DFT results

Task: estimate the hybrid DFT (HSE06) result for In2Al3N2Sb3 (R3m).
Answer: formation energy 0.12 eV/atom

Q: What does DFT (r2SCAN) give for CsNCO (R3m)?
A: The formation energy is -1.10 eV/atom.

Q: What does DFT-PBEsol give for Pb₂Sn₃Si₃ (Amm2, No. 38)?
A: The formation energy is 0.26 eV/atom.

Q: What does DFT-PBEsol give for PbSi₃CGe₃ (R3m, No. 160)?
A: The formation energy is 0.31 eV/atom.

Task: estimate the LDA+SOC result for RuNb₅ (P4/mmm, No. 123) (remark: doubtful: it includes the strain energy of another functional's geometry).
Answer: formation energy -0.10 eV/atom

Task: estimate the AM05 result for NaC₂Se₂ (C2/m, No. 12).
Answer: formation energy 0.15 eV/atom

Q: What does r2SCAN+SOC give for Pt₂YSc (P4/mmm, No. 123)?
A: The formation energy is -1.27 eV/atom.

Q: What does optB88-vdW give for Pb4HgZnTe6 (P3m1) (remark: doubtful: it includes the strain energy of another functional's geometry)?
A: The formation energy is -0.18 eV/atom.

Q: What does hybrid DFT (HSE06) give for Al₄YMg (Immm, No. 71) (remark: doubtful: it includes the strain energy of another functional's geometry)?
A: The formation energy is -0.30 eV/atom.

Q: What does DFT (LDA) give for YTiBr6 (R3) (remark: doubtful: it includes the strain energy of another functional's geometry)?
A: The formation energy is -1.84 eV/atom.

Task: estimate the DFT-PBEsol result for Al₆Os₂FeTi₂Hf (Imm2, No. 44).
Answer: formation energy -0.45 eV/atom

Q: What does r2SCAN+D3(BJ)-ATM give for Al₄CaSrO₈ (F4̄3m, No. 216)?
A: The formation energy is -3.12 eV/atom.

Q: What does rev-vdW-DF2 give for PdRbKH₂ (Cmcm, No. 63) (remark: doubtful: it includes the strain energy of another functional's geometry)?
A: The formation energy is -0.26 eV/atom.

Task: estimate the AM05 result for LaPt2AgSi2 (P-3m1) (remark: doubtful: it includes the strain energy of another functional's geometry).
Answer: formation energy -0.79 eV/atom

Task: estimate the MACE-MPA-0 (machine-learned potential) result for TaVCo2Sb2 (P-4m2).
Answer: formation energy -0.17 eV/atom

Task: estimate the DFT (r2SCAN) result for Sn₂Mn₂Y (I4/mmm, No. 139) (remark: not the ground state).
Answer: formation energy -0.36 eV/atom

Measurements on ZrO2 (phase not stated) find a formation enthalpy of -259 kcal/mol (298 K).
Q: What does DFT (r2SCAN) give for ZrO₂ (Pca2₁, No. 29)?
A: The formation energy is -3.73 eV/atom.

Task: estimate the r2SCAN+D3(BJ)-ATM result for NaKAsH (P3m1, No. 156).
Answer: formation energy -0.45 eV/atom

Q: What does LAK give for CaMgSb (I4/mmm) (remark: doubtful: it includes the strain energy of another functional's geometry)?
A: The formation energy is -0.70 eV/atom.

Q: What does revTPSS give for CuRhPt4Al6 (I4/mmm) (remark: doubtful: it includes the strain energy of another functional's geometry)?
A: The formation energy is -0.81 eV/atom.

Q: What does hybrid DFT (HSE06) give for CuAu₂Mo (P4/mmm, No. 123)?
A: The formation energy is 0.16 eV/atom.

Q: What does DFT (LDA) give for GeBi₄STe₆ (P3̄m1, No. 164)?
A: The formation energy is -0.24 eV/atom.

Task: estimate the hybrid DFT (HSE06) result for CdSb2 (I4122).
Answer: formation energy -0.07 eV/atom

Task: estimate the r2SCAN+SOC result for RbNaZnF6 (P312) (remark: doubtful: a missing or small moment may come from starting with too little spin, or none).
Answer: formation energy -2.11 eV/atom